According to r2SCAN on r2SCAN+rVV10 geometries, a free-standing (111) slab of polar orthorhombic (Pca21) ZrO2 with 5 cation layers (polar axis ∥ c, adsorbate-free) (remark: not checked against measurements) has a polymorph energy of the bulk from which the slab was cut, measured from the monoclinic (P21/c) bulk of 50.0 meV per cation and a vacuum level difference between the polar faces (positive minus negative) of -1.44 eV.

At the r2SCAN on r2SCAN+rVV10 geometries level, a T-phase (P42/nmc) HfO2 (100) film with 8 layers of metal ions and vacuum on both sides (indexing cell: 3.6 × 3.6 × 5.2 Å, surface substitution: O → 2 F, count on each face: 1 per 37 Å² cell) (remark: not checked against measurements) shows a polymorph energy of the bulk from which the slab was cut, measured from the monoclinic (P21/c) bulk of 147.5 meV per cation.

At the PBEsol on r2SCAN+rVV10 geometries level, a substrate-free Hf0.5Zr0.5O2 film 2 cation layers thick, cut parallel to the (001) plane of the monoclinic P21/c crystal (ordering: alternating Hf/Zr planes, in-plane lattice: relaxed, areas: as cut, adsorbates: none) (remark: not checked against measurements) shows a polymorph energy of the bulk from which the slab was cut, measured from the monoclinic (P21/c) bulk of 0.1 meV per cation.